According to TASK, As substituting for Se (site 3 of 5) in Cd6Se5Te in Pm (1 in 10) (remark: doubtful) has a net spin magnetic moment per cell of 0.333 Bohr magnetons and a highest spin magnetic moment among all atomic sites of 0.082 Bohr magnetons.
At the DFT-r2SCAN level, a neutral platinum-on-nickel antisite (Pt(Ni)) (site 2 of 2) in PtNi6Ge in P-6m2 (periodic cell with 24 atoms) (remark: doubtful) shows a net spin magnetic moment per cell of 8.943 Bohr magnetons.
According to AK13, a neutral vacancy on the oxygen sublattice (V(O)) (next to 1 Hf) in Sr4HfCoO8 in Cmmm (periodic cell with 28 atoms) has a net spin magnetic moment per cell of 8 Bohr magnetons and a highest spin magnetic moment among all atomic sites of 3.026 Bohr magnetons.
According to DFT-HSE06, silicon replacing selenium (Si(Se)) (site 1 of 3) in Ag3PSe4 in Pmn2_1 (12.5% Si substitution) (remark: doubtful) has a net spin magnetic moment per cell of 0.497 Bohr magnetons and a highest spin magnetic moment among all atomic sites of 0.094 Bohr magnetons.
According to PBEsol+SOC, phosphorus replacing sulfur (P(S)) in Cs4SSe in R-3m (substitution level 1/4) has a net spin magnetic moment per cell of 0.999 Bohr magnetons, a highest spin magnetic moment among all atomic sites of 0.316 Bohr magnetons and a magnitude of the largest atomic orbital magnetic moment of 0.001 Bohr magnetons.
According to DFT-PBEsol, a neutral lead-on-selenium antisite (Pb(Se)) in Pb3SnS3Se in R3m (periodic cell with 32 atoms) (remark: doubtful: the moment doesn't fit the electron count, so bands are partly filled on this k-mesh) has a net spin magnetic moment per cell of 1.099 Bohr magnetons and a highest spin magnetic moment among all atomic sites of 0.233 Bohr magnetons.
At the MGGAC level, bismuth replacing tellurium (Bi(Te)) in SrLaAgS2Te in Cmcm (25% Bi substitution) (remark: doubtful: the k-mesh, or the interpolation on it, may be too coarse) shows a net spin magnetic moment per cell of 0.336 Bohr magnetons and a highest spin magnetic moment among all atomic sites of 0.113 Bohr magnetons.
At the r2SCAN+rVV10 level, Nb substituting for Si in MgSiO3 post-perovskite in Cmcm (1 in 12) shows a net spin magnetic moment per cell of 1 Bohr magnetons and a highest spin magnetic moment among all atomic sites of 0.415 Bohr magnetons.